Relaxed structures from a DFT study of In on Al's site near the interface of amorphous Al2O3 on amorphous InGa3Zn2O8

They can include metastable forms and reference structures, such as a clean host or a free molecule. Learned potentials proposed many of the starting structures, and made any amorphous part.

A periodic cell (Al103Ga60In21O316Zn40, charge +2), relaxed in HSE06:
540
Lattice="11 11 0 -11 11 0 0 0 25.3497" pbc="T T T"
O 5.352 6.754 0.068
In 6.805 8.399 0.131
O 8.239 9.793 0.086
Ga -2.692 3.828 0.16
O -3.159 9.337 0.227
Ga -2.574 14.934 0.231
O 0.233 9.876 0.27
O 0.425 20.941 0.269
In 2.424 3.752 0.357
In 2.537 14.921 0.415
O -5.41 7.177 0.679
Zn -3.509 11.253 0.68
Zn -7.338 11.653 0.675
Zn 3.554 11.722 0.674
Ga -1.455 9.058 0.945
Zn 7.983 11.706 0.914
Ga -5.658 15.886 0.92
Ga -1.236 20.19 0.921
Ga 3.123 7.121 1.004
Ga 5.55 16.243 0.971
Ga 3.5 18.334 0.991
O -2.003 16.513 1.104
O -2.127 5.302 1.244
O 3.524 5.307 1.211
In -0.145 6.128 1.246
O 1.359 7.682 1.209
O -5.227 14.055 1.192
O 5.807 14.233 1.209
O 3.694 16.463 1.171
O 1.558 18.723 1.194
In 0.024 17.204 1.251
O -2.085 2.667 1.545
O -2.01 13.885 1.63
O 0.372 1.012 1.739
Zn -0.133 2.862 1.685
O 3.256 10.153 1.748
O 0.331 11.951 1.737
O -7.996 13.262 1.675
O 2.945 13.325 1.692
Zn -0.054 13.852 1.672
O -7.635 10.11 1.753
Zn -9.464 9.662 1.91
Zn 1.403 9.787 1.867
O 6.41 11.414 2.112
O -2.029 10.513 2.158
O -4.73 11.304 2.205
O -1.192 7.749 2.338
O 6.997 8.098 2.341
O 9.108 10.558 2.264
O 0.737 15.472 2.339
O -1.172 18.851 2.333
O 0.621 4.458 2.388
O 3.909 7.729 2.586
Ga 6.039 13.115 2.612
O -5.081 16.559 2.61
Zn -2.725 17.462 2.64
Ga -4.941 13.032 2.659
O -5.002 5.534 2.81
Zn -2.761 6.386 2.815
O -7.054 7.818 2.779
O -3.772 7.996 3.107
Zn -2.351 3.687 3.184
Ga -0.73 11.369 3.157
Ga 10.428 11.393 3.221
Ga 5.565 7.322 3.257
Zn -2.352 14.738 3.28
Ga -5.395 7.295 3.395
Ga 3.857 9.923 3.43
In 7.338 10.032 3.367
Ga -7.11 9.872 3.482
In -3.703 9.989 3.498
Ga -8.143 13.015 3.459
Ga 2.827 13.032 3.477
O 0.376 9.82 3.599
O 0.465 20.822 3.605
O 0.935 17.733 3.838
O 0.923 6.718 3.894
O -3.692 13.449 3.927
O 4.66 13.544 3.854
O 7.31 13.452 3.911
O -6.325 13.552 3.857
Zn -6.2 15.606 3.885
Zn 4.766 15.591 3.915
Ga -0.32 8.066 3.953
Ga -0.279 19.094 3.956
Ga 1.256 4.809 4.089
O -8.106 11.353 4.144
Ga 1.262 15.818 4.066
Zn 2.765 7.144 4.206
O 5.49 9.592 4.203
O 2.914 11.37 4.174
O -2.467 16.359 4.231
O -2.302 5.2 4.304
O -0.985 12.828 4.293
Zn 2.782 18.14 4.295
O -0.95 1.797 4.364
O -5.558 9.731 4.433
O 1.819 2.985 4.568
O 3.128 5.267 4.639
O 1.757 13.962 4.588
O 3.088 16.222 4.651
O 3.054 8.89 4.923
O -8.021 8.904 5.034
O 8.566 10.638 4.951
O -2.366 10.675 4.959
O 5.33 7.189 5.081
Zn 1.642 10.287 5.109
O -5.846 7.196 5.206
Zn -9.34 10.337 5.172
Ga -2.69 12.522 5.215
Ga 8.292 12.502 5.197
O -0.986 8.018 5.634
Ga -5.531 13.467 5.58
Ga 5.453 13.453 5.577
O -5.111 15.271 5.573
O 5.895 15.253 5.623
O -1.016 19.013 5.597
O 0.529 4.687 5.833
O 0.484 15.715 5.785
Zn -0.344 2.927 5.934
Ga 4.711 8.804 5.913
Zn -0.321 13.921 5.876
Ga -6.386 8.825 6.011
O 6.612 12.135 6.066
O -4.367 12.158 6.102
In -3.198 4.954 6.199
In -3.237 16.031 6.196
Zn 4.763 5.875 6.371
O -2.287 2.836 6.509
In 2.425 3.841 6.54
O -2.271 13.885 6.478
In 2.403 14.886 6.526
Zn 4.8 16.832 6.463
Zn -0.255 6.335 6.596
Zn -0.268 17.352 6.584
In -1.901 9.562 6.715
In 9.092 9.557 6.696
O 0.644 10.278 6.698
O 4.014 13.457 6.731
O 0.574 21.297 6.702
O -6.952 13.444 6.755
O 4.558 10.418 6.879
O -6.477 10.431 7.008
O 7.055 9.15 7.164
O -3.918 9.175 7.247
Ga -4.707 10.819 7.372
Ga 6.31 10.816 7.374
O -1.834 16.737 7.448
O 0.953 2.47 7.466
O -1.817 5.695 7.456
O 1.317 7.066 7.487
O 0.933 13.505 7.453
O 1.313 18.082 7.456
O -4.72 17.006 7.611
O 3.616 5.093 7.711
O -4.693 5.978 7.695
O 4.243 8.02 7.677
Zn 1.475 11.642 7.745
O 3.568 16.099 7.737
O -6.783 8.039 7.814
Ga 0.865 8.759 7.813
Zn -9.525 11.589 7.815
Ga 0.849 19.764 7.799
O 8.814 11.234 8.088
O -2.118 11.273 8.067
Ga 4.421 12.938 8.436
O -0.882 8.88 8.491
Ga -6.557 12.913 8.466
In -2.963 13.215 8.471
In 8.04 13.218 8.504
O -0.907 19.835 8.451
Ga 3.866 9.776 8.558
Zn 2.874 6.702 8.697
In 6.172 7.812 8.747
Ga -7.143 9.783 8.695
O -4.874 12.158 8.697
O 6.109 12.187 8.664
Zn 2.852 17.699 8.698
In -4.829 7.815 8.809
O 3.151 11.707 8.823
O -8.973 9.538 8.927
O 2.089 9.454 8.943
O -7.852 11.737 8.911
Ga -5.569 15.832 8.918
O -3.891 14.995 9.028
Ga 5.496 15.826 9.018
Ga 0.382 2.75 9.246
O -3.85 3.983 9.154
Zn -2.203 5.143 9.247
Ga 0.364 13.746 9.241
Zn -2.225 16.117 9.218
O -1.343 3.215 9.526
O 5.485 9.723 9.525
O -1.364 14.211 9.522
O 4.482 14.303 9.649
O 0.254 0.871 9.696
O -5.526 9.693 9.653
O 0.283 11.867 9.678
O -6.512 14.306 9.651
O 1.629 3.965 9.841
Ga -1.387 10.939 9.776
Ga 9.585 10.946 9.786
O 1.61 14.964 9.841
O 4.844 6.309 9.927
Ga -1.492 7.929 9.945
O -3.237 18.3 9.949
Ga -1.522 18.904 9.902
O -6.119 6.291 9.998
O -3.203 7.305 9.977
O -0.894 6.256 10.337
Zn 1.968 11.037 10.344
O -0.944 17.233 10.339
Zn -9.069 11.073 10.404
Zn 6.273 11.254 10.537
Zn -4.705 11.235 10.581
O -2.777 11.996 10.553
O 8.211 12.02 10.557
O 2.103 17.928 10.621
O 2.159 6.919 10.657
Ga 3.091 3.351 10.842
Ga 3.081 14.366 10.838
O -1.19 9.49 11.002
O -1.217 20.472 10.962
In 0.763 5.432 11.178
In 0.73 16.421 11.158
O -8.021 9.811 11.365
O 3.001 9.815 11.369
O 2.446 12.765 11.514
O -8.557 12.769 11.552
In -1.856 2.608 11.664
Ga 4.416 6.373 11.737
In -1.874 13.573 11.674
Zn -3.177 17.297 11.734
Zn -3.154 6.328 11.769
Ga 4.457 17.369 11.797
Ga 2.214 8.3 11.924
Ga 2.208 19.279 11.904
O -0.017 3.568 11.982
O 3.57 4.669 12.047
O -0.028 14.525 11.978
O -5.674 12.019 12.085
O 5.336 12.03 12.054
O 3.571 15.671 12.052
O -2.768 4.474 12.165
O -2.785 15.448 12.153
O -4.91 6.928 12.433
O 6.063 6.914 12.382
Zn 3.697 11.169 12.547
Zn -7.301 11.131 12.58
O -0.679 1.132 12.832
O -0.692 12.09 12.837
Ga 1.089 12.56 12.815
Ga -1.146 20.078 12.805
Ga 1.108 1.562 12.863
Ga -1.127 9.115 12.865
O -2.509 18.837 12.932
O 3.506 7.463 12.988
O -2.49 7.867 12.967
O 0.646 8.331 13.012
O 3.495 18.463 12.995
O 0.629 19.306 12.977
O 0.631 5.657 13.294
O 0.634 16.625 13.266
Ga -4.806 12.858 13.434
Ga 6.204 12.872 13.4
Ga 6.736 8.239 13.518
O 1.991 11.094 13.523
Ga -4.244 8.258 13.567
O -9.013 11.082 13.562
O -2.959 13.106 13.624
O 8.046 13.118 13.612
Al 0.066 4.066 13.699
O -4.99 14.669 13.692
O 6.012 14.678 13.677
Al 0.067 15.039 13.695
Al -3.159 4.097 13.847
Zn 4.141 4.154 13.787
O -4.432 10.049 13.809
O 6.58 10.033 13.771
Al -3.163 15.083 13.843
Zn 4.137 15.149 13.787
O 1.305 2.882 14.094
O 1.31 13.855 14.073
Al 0.721 7.061 14.296
Al 0.723 18.034 14.255
O 9.723 10.037 14.364
O -1.255 10.03 14.456
O -1.437 4.03 14.611
Ga -1.538 11.944 14.595
Ga 9.465 11.968 14.572
O -1.438 15.026 14.606
O -3.476 5.611 14.808
Al 3.764 7.491 14.816
O -3.475 16.602 14.803
Al -7.249 7.499 14.851
O 4.24 5.712 15.039
O 4.233 16.711 15.037
O -5.204 7.623 15.109
O 5.806 7.615 15.087
O -7.63 9.3 15.112
O 3.399 9.298 15.076
Al 2.039 10.477 15.142
O -5.469 12.369 15.142
O 5.55 12.366 15.107
Al -8.982 10.484 15.201
O 2.12 6.788 15.274
Al -4.508 10.853 15.346
Al 6.518 10.851 15.3
O 2.1 17.77 15.262
O -0.658 18.281 15.284
O -0.644 7.285 15.351
O 3.329 3.442 15.521
O 3.329 14.427 15.506
Al -5.094 5.802 15.639
Al -5.088 16.79 15.638
Al -2.204 17.491 15.749
Al -2.21 6.505 15.759
Al 1.485 13.506 15.848
Al -1.031 20.002 15.828
O -0.433 1.91 15.896
Al 1.483 2.532 15.869
Al 2.592 5.137 15.907
O -2.909 11.38 15.919
O 8.113 11.369 15.905
O -0.423 12.903 15.891
Al 2.581 16.119 15.894
Al -1.006 8.998 15.965
O 0.737 9.644 16.038
O 2.334 11.952 16.05
O -2.698 8.232 16.097
O -8.683 11.979 16.069
O 0.887 15.271 16.121
O -2.68 19.231 16.088
O 0.652 20.681 16.073
O 0.899 4.293 16.152
Al -6.176 13.706 16.196
Al 4.842 13.704 16.161
Al -1.11 3.574 16.407
Al -1.1 14.571 16.403
O -5.241 9.812 16.539
O 5.788 9.82 16.501
O -5.127 15.13 16.501
O 5.873 15.132 16.485
Al -4.37 8.229 16.746
Al 6.635 8.228 16.718
Al 4.124 9.369 16.698
Al -6.908 9.366 16.753
O -1.939 5.184 16.943
O -1.936 16.183 16.945
O -2.83 2.869 16.955
O -6.902 7.65 16.999
O 4.143 7.668 17.024
O -2.813 13.877 16.963
O -4.237 6.387 17.178
O -4.228 17.389 17.174
Al -3.604 4.419 17.364
Al -3.601 15.413 17.373
Al -2.925 12.219 17.482
Al 8.085 12.209 17.475
O 2.74 5.333 17.645
O -8.083 10.201 17.641
O 2.71 16.308 17.633
O 2.998 10.194 17.654
O 4.413 12.94 17.65
O -6.614 12.956 17.691
O 1.632 2.546 17.834
Al 1.238 9.613 17.763
O 1.643 13.521 17.808
Al 1.152 20.628 17.82
Al -8.246 12.03 17.944
Al 2.786 12.022 17.913
O -0.705 9.107 18.081
Al 2.945 17.984 18.149
O -0.618 3.461 18.232
Al 1.296 4.353 18.247
Al 2.996 6.999 18.18
O -0.586 14.462 18.232
Al 1.255 15.345 18.238
O 1.486 18.954 18.227
O 1.518 7.959 18.253
O -4.363 11.649 18.331
O 6.649 11.618 18.334
O -0.694 20.128 18.256
O 6.937 8.563 18.441
O -4.064 8.549 18.471
O -1.518 11.811 18.477
O 9.436 11.808 18.544
Al 0.011 1.818 18.592
O 0.232 5.726 18.62
O -10.022 11.231 18.624
O 1.012 11.177 18.607
Al 0.043 12.798 18.561
O 0.213 16.745 18.598
Al -3.641 6.847 18.927
Al -3.648 17.864 18.913
Al -1.431 5.058 18.958
Al -0.136 7.434 18.953
Al -1.431 16.069 18.96
Al -0.158 18.45 18.973
O -3.398 4.797 19.082
O -1.896 6.87 19.081
O -3.403 15.781 19.098
O -1.915 17.867 19.086
Al -5.777 12.568 19.232
Al 5.242 12.574 19.195
Al -1.414 10.242 19.326
Al -4.516 10.091 19.385
Al 6.494 10.087 19.356
Al 9.517 10.242 19.428
O -6.18 9.383 19.634
O -7.5 11.92 19.692
O 3.519 11.937 19.662
O 3.589 6.833 19.819
O 4.909 9.344 19.8
O 3.568 17.823 19.774
O 1.95 15.255 20.039
O 2.042 4.254 20.053
O -4.929 6.465 20.094
O 6.101 6.484 20.119
O 6.061 13.935 20.099
O -2.913 10.083 20.201
O -5.006 13.975 20.181
O 0.574 1.918 20.3
O 8.005 9.977 20.302
O 0.582 12.862 20.273
Al 1.116 11.115 20.484
Al -9.943 11.169 20.504
Al -4.715 15.749 20.543
Al 6.233 15.721 20.497
Al -5.993 7.851 20.616
O -8.856 9.732 20.573
O -5.13 11.504 20.621
O 5.817 11.5 20.629
O -1.134 4.701 20.688
O 0.285 7.509 20.675
Al 5.026 7.819 20.736
O 2.276 9.723 20.653
Al -7.182 10.425 20.665
Al 3.93 10.525 20.702
O -1.135 15.722 20.69
O 0.272 18.497 20.694
Al 3.038 5.517 20.833
O -0.433 10.288 20.76
Al 3.027 16.49 20.771
O -0.508 21.398 20.847
Al 1.442 3.071 21.233
Al 1.402 14.041 21.217
O 4.45 15.594 21.348
Al 0.126 5.833 21.515
Al -4.33 12.857 21.474
Al 6.648 12.871 21.457
Al 0.158 16.823 21.522
Al 1.811 19.145 21.522
O 4.504 4.766 21.563
Al 1.823 8.123 21.553
O -4.666 8.637 21.592
O 1.873 6.245 21.924
O -7.322 8.258 21.857
O 6.302 8.438 21.923
Al -3.282 9.584 21.857
O 1.915 17.252 21.908
O -3.736 4.864 22.014
O 3.702 8.065 22
Al 7.659 9.501 21.985
O 8.329 13.326 21.97
O -2.662 13.376 21.987
Al -2.062 4.188 22.125
O -3.71 15.939 22.09
O 2.765 13.437 22.247
Al -2.01 15.224 22.16
O -9.857 11.393 22.302
O 1.111 11.361 22.28
O -8.181 13.496 22.276
O 0.539 4.001 22.389
O -6.978 10.939 22.45
O 0.507 14.974 22.386
O 4.021 10.924 22.519
Al -0.277 10.157 22.574
Al 4.196 14.406 22.634
Al -0.27 21.19 22.625
O -1.815 9.053 22.704
Al -6.744 14.43 22.698
O -1.792 20.051 22.745
O -1.103 6.045 22.774
O -3.776 11.094 22.84
O 5.682 13.461 22.824
O -1.067 17.035 22.797
O 7.181 11.068 22.897
O -5.275 13.466 22.858
Al 2.565 11.82 23.049
Al -8.383 11.854 23.023
O 0.919 19.825 23.042
O 0.885 8.797 23.05
Al -4.365 5.764 23.409
O -5.922 6.41 23.354
Al -6.706 7.923 23.445
Al -2.464 12.336 23.444
Al 8.507 12.305 23.438
Al -1.693 7.472 23.523
Al -5.51 10.778 23.461
Al 4.255 8.152 23.613
Al 5.469 10.933 23.597
Al -4.177 16.777 23.567
Al -1.57 18.487 23.573
O -0.963 11.465 23.85
O -1.678 3.815 23.92
O 10.065 11.519 23.887
O -1.663 14.792 23.947
Al 0.067 4.043 24.037
O 5.176 6.558 23.983
O -3.355 7.094 24.019
O -5.538 9.14 24.119
Al 0.108 14.978 24.063
O -3.198 18.083 24.157
O 5.325 9.331 24.367
O 4.09 14.559 24.391
O -6.818 14.572 24.473
O -8.003 8.018 24.636
O 2.876 7.964 24.692
O 2.126 11.544 24.698
O -8.778 11.684 24.695
Al -5.156 13.523 24.733
O -4.346 4.587 24.796
Al 1.033 8.364 24.79
O 7.578 13.008 24.795
Al 5.736 13.682 24.751
O -4.279 15.507 24.845
Al 1.199 19.391 24.774
O -5.785 11.824 24.862
O 5.099 12.008 24.917
O -3.376 12.868 24.872
O 0.947 5.184 25.033
O -0.733 7.678 25.004
Al -4.362 8.178 25.031
O 0.99 16.155 25.015
O -0.568 18.74 25.02
O 0.554 2.654 25.075
O 0.536 13.591 25.075
Al 0.505 0.795 25.209
Al 0.412 11.749 25.196
